Simulation summary

Cd₂BiAsTe₆ in P31m
functional: MACE-MPA-0 (machine-learned potential)
stiffness matrix element C44: 6.73 GPa

Ni4Bi3Sb in P-6m2
functional: MACE-MPA-0 (machine-learned potential)
stiffness matrix element C44: 58.29 GPa
VRH Poisson's ratio: 0.287
longitudinal sound velocity v_l (polycrystalline): 3.809 km/s
speed of sound (shear waves, polycrystal): 2.083 km/s
Debye temperature from elastic wave velocities: 257.2 K

ScVSi₂S₂ in P4mm
functional: SevenNet-l3i5 (machine-learned potential)
stiffness matrix element C44: 39.27 GPa
VRH Poisson's ratio: 0.303
longitudinal sound velocity v_l (polycrystalline): 6.378 km/s
speed of sound (shear waves, polycrystal): 3.393 km/s
Debye temperature from elastic wave velocities: 446.5 K

CdZnSn2O6 in R3
functional: SevenNet-l3i5 (machine-learned potential)
stiffness matrix element C44: 20.91 GPa
VRH Poisson's ratio: 0.369
longitudinal sound velocity v_l (polycrystalline): 5.193 km/s
speed of sound (shear waves, polycrystal): 2.362 km/s
Debye temperature from elastic wave velocities: 339.6 K

Sr2LaIrO6 in R-3
functional: MACE-MPA-0 (machine-learned potential)
stiffness matrix element C44: 28.88 GPa
VRH Poisson's ratio: 0.371
longitudinal sound velocity v_l (polycrystalline): 4.901 km/s
speed of sound (shear waves, polycrystal): 2.218 km/s
Debye temperature from elastic wave velocities: 300.8 K

Ga₃Al₃As₅P in P3m1
functional: PET-OMat-S (machine-learned potential)
stiffness matrix element C44: 34.09 GPa

ZnAg₃ in Pm-3m
functional: GGA-PBE
stiffness matrix element C44: 41.82 GPa
VRH Poisson's ratio: 0.363
longitudinal sound velocity v_l (polycrystalline): 3.661 km/s
speed of sound (shear waves, polycrystal): 1.697 km/s
Debye temperature from elastic wave velocities: 220.9 K

CuGa₂GeN₄ in P-6m2
functional: PET-MAD-S 1.6 (machine-learned potential)
stiffness matrix element C44: 70.24 GPa

CdSn₂SSe₂ in P3m1
functional: PET-OMAD-S (machine-learned potential)
stiffness matrix element C44: 29.10 GPa
VRH Poisson's ratio: 0.342
longitudinal sound velocity v_l (polycrystalline): 3.755 km/s
speed of sound (shear waves, polycrystal): 1.839 km/s
Debye temperature from elastic wave velocities: 213.1 K

hexagonal K3Bi in P63/mmc
functional: GGA-PBE
stiffness matrix element C44: 4.14 GPa
VRH Poisson's ratio: 0.267
longitudinal sound velocity v_l (polycrystalline): 2.489 km/s
speed of sound (shear waves, polycrystal): 1.404 km/s
Debye temperature from elastic wave velocities: 129.2 K

ZrNb₆N₇ in R-3m
functional: PET-OMat-S (machine-learned potential)
stiffness matrix element C44: 155.2 GPa
VRH Poisson's ratio: 0.345
longitudinal sound velocity v_l (polycrystalline): 6.955 km/s
speed of sound (shear waves, polycrystal): 3.382 km/s
Debye temperature from elastic wave velocities: 505.5 K

NbTaN2 in P-3m1
functional: MACE-MPA-0 (machine-learned potential)
stiffness matrix element C44: 143.9 GPa
VRH Poisson's ratio: 0.315
longitudinal sound velocity v_l (polycrystalline): 7.319 km/s
speed of sound (shear waves, polycrystal): 3.802 km/s
Debye temperature from elastic wave velocities: 571.2 K

V₃PtZn₈ in P4/mmm
functional: MACE-MPA-0 (machine-learned potential)
remark: not the ground state
stiffness matrix element C44: 86.61 GPa

Ir4GeSi3 in R3
functional: SevenNet-0 (machine-learned potential)
stiffness matrix element C44: 9.04 GPa

ordered Hf₀.₇₅Zr₀.₂₅Se₂ in P-42m
functional: SevenNet-0+D3(BJ) (machine-learned potential)
stiffness matrix element C44: 6.91 GPa
VRH Poisson's ratio: 0.444
longitudinal sound velocity v_l (polycrystalline): 4.010 km/s
speed of sound (shear waves, polycrystal): 1.275 km/s
Debye temperature from elastic wave velocities: 152.1 K

ordered Mg₀.₅Zn₀.₅S in R3m
functional: MACE-MPA-0 (machine-learned potential)
stiffness matrix element C44: 19.38 GPa
VRH Poisson's ratio: 0.332
longitudinal sound velocity v_l (polycrystalline): 5.675 km/s
speed of sound (shear waves, polycrystal): 2.846 km/s
Debye temperature from elastic wave velocities: 340.7 K

LaLuO3 in P3m1, on the lattice of LaScO3
functional: SevenNet-l3i5+D3(BJ) (machine-learned potential)
stiffness matrix element C44: 73.08 GPa
VRH Poisson's ratio: 0.412
longitudinal sound velocity v_l (polycrystalline): 4.662 km/s
speed of sound (shear waves, polycrystal): 1.807 km/s
Debye temperature from elastic wave velocities: 254.3 K

face-centered cubic copper
functional: DFT-LDA
stiffness matrix element C44: 110.1 GPa
VRH Poisson's ratio: 0.341
longitudinal sound velocity v_l (polycrystalline): 5.496 km/s
speed of sound (shear waves, polycrystal): 2.697 km/s
Debye temperature from elastic wave velocities: 407.5 K
expt.: C44 75.4 GPa (fcc), Poisson's ratio 0.34 (fcc, 293 K), longitudinal speed of sound 4.7 km/s (polycrystal, 293 K), transverse speed of sound 2.27 km/s (298 K), Debye temperature 315 K (3-layer polytype, calorimetric, Debye curve matched to heat capacity at half of 3R)

titanium nitride in Fm-3m, on the lattice of HfN
functional: DFT-LDA
stiffness matrix element C44: 139.9 GPa
VRH Poisson's ratio: 0.143
longitudinal sound velocity v_l (polycrystalline): 7.619 km/s
speed of sound (shear waves, polycrystal): 4.918 km/s
Debye temperature from elastic wave velocities: 720.0 K
expt.: unstrained TiN (B1, Fm-3m): Debye temperature 636 K (calorimetric, computed per mole of metal atoms only, low-temperature specific heat); unstrained TiN (Fm-3m): Poisson's ratio 0.25, longitudinal speed of sound 9.4 km/s (Brillouin scattering), transverse speed of sound 5.72 km/s (Brillouin scattering); unstrained TiN (cubic, Fm-3m): C44 170 GPa

ordered CaZr₀.₅Ti₀.₅O₃ in P4/mmm, on the lattice of Sr2ZrTiO6
functional: SevenNet-l3i5 (machine-learned potential)
stiffness matrix element C44: 67.83 GPa

LiRuN in P6₃mc
functional: SevenNet-0 (machine-learned potential)
stiffness matrix element C44: 4.66 GPa
VRH Poisson's ratio: 0.376
longitudinal sound velocity v_l (polycrystalline): 3.435 km/s
speed of sound (shear waves, polycrystal): 1.532 km/s
Debye temperature from elastic wave velocities: 220.2 K

GaInAsBi in R3m
functional: PET-OMAD-S (machine-learned potential)
stiffness matrix element C44: 17.42 GPa
VRH Poisson's ratio: 0.306
longitudinal sound velocity v_l (polycrystalline): 3.336 km/s
speed of sound (shear waves, polycrystal): 1.764 km/s
Debye temperature from elastic wave velocities: 189.2 K

Al₅GaP₆ in P31m
functional: PET-MAD-S 1.6 (machine-learned potential)
stiffness matrix element C44: 39.89 GPa
VRH Poisson's ratio: 0.252
Vickers hardness (empirical model): 7.299 GPa
longitudinal sound velocity v_l (polycrystalline): 7.448 km/s
speed of sound (shear waves, polycrystal): 4.287 km/s
Debye temperature from elastic wave velocities: 517.5 K

SrZn₂Ga₂ in P4/nmm
functional: SevenNet-l3i5 (machine-learned potential)
stiffness matrix element C44: 14.64 GPa

ordered In₀.₅Sc₀.₅N in P3m1
functional: MACE-MPA-0 (machine-learned potential)
stiffness matrix element C44: 42.96 GPa

Al2SeS in P-6m2
functional: PET-MAD-S 1.6+D3(BJ) (machine-learned potential)
stiffness matrix element C44: 3.70 GPa

WCo₃PtPd₃ in P-4m2
functional: MACE-MPA-0 (machine-learned potential)
stiffness matrix element C44: 98.14 GPa
VRH Poisson's ratio: 0.320
longitudinal sound velocity v_l (polycrystalline): 4.882 km/s
speed of sound (shear waves, polycrystal): 2.511 km/s
Debye temperature from elastic wave velocities: 349.6 K

δ-WN in P-6m2
functional: PET-OMAD-S (machine-learned potential)
stiffness matrix element C44: 79.71 GPa

FePd₃ in P4/mmm
functional: EAM (force field)
remark: not the ground state
stiffness matrix element C44: 79.94 GPa
VRH Poisson's ratio: 0.368
longitudinal sound velocity v_l (polycrystalline): 4.823 km/s
speed of sound (shear waves, polycrystal): 2.205 km/s
Debye temperature from elastic wave velocities: 307.0 K

rhodium aluminide in Pm-3m, on the lattice of NiAl
functional: DFT-LDA
stiffness matrix element C44: 187.3 GPa
VRH Poisson's ratio: 0.312
longitudinal sound velocity v_l (polycrystalline): 7.891 km/s
speed of sound (shear waves, polycrystal): 4.129 km/s
Debye temperature from elastic wave velocities: 611.4 K

Ga₂AlNP₂ in P3m1
functional: GGA-PBEsol
stiffness matrix element C44: 44.56 GPa

BiAsSTe2 in R3m
functional: PBE+D3(BJ)
stiffness matrix element C44: 30.98 GPa
VRH Poisson's ratio: 0.235